DFT results

| Crystal | Symmetry | System | Functional | Remark | Result |
|---|---|---|---|---|---|
| tetragonal PCl5(100) slab | P4/nmm, No. 129 | - | r2SCAN+rVV10 | perhaps lowered by a distortion | γ_surf 0.16 J/m² |
| monoclinic Mn2TiTcO6(110) slab | Pc, No. 7 | - | r2SCAN+U | - | γ_surf 1.30 J/m² |
| NiCO3·5H2O | P-1 | - | r2SCAN+rVV10 | - | heat of formation -1.14 eV per atom |
| MgGeO2(OH)2 | P21 | - | HSE06+D3 | - | heat of formation -1.81 eV per atom |
| tetragonal Ta4Cr5B8 | I4/m, No. 87 | - | r2SCAN meta-GGA | - | crystal density 10.47 g/cm3; formation energy ΔE_cp relative to the most competing phases 141 meV per atom; cohesive energy E_c 6.30 eV per atom; N(E_F) 0.39 per eV per atom |
| FeSiO4 | Cmcm | double counting: following, bands: pbesol, kelvin: 600 | PBEsol+DMFT at 600 K, paramagnetic | - | calculated energy gap of the paramagnetic state from dynamical mean-field theory 0.6 eV; largest dynamically screened local magnetic moment along a single axis in the paramagnetic phase (DMFT) 3.88 Bohr magnetons; maximum DMFT instantaneous local moment √⟨m_z²⟩ 3.99 Bohr magnetons |
| monoclinic GeIrO3 | Pm, No. 6 | - | r2SCAN meta-GGA | - | heat of formation -1.29 eV per atom |
| rhombohedral CrTi3Se6S2 | R-3m, No. 166 | - | derived from the filling of voids (a learned potential's choice of filling) | - | theoretical specific capacity for magnesium insertion 71 mAh/g |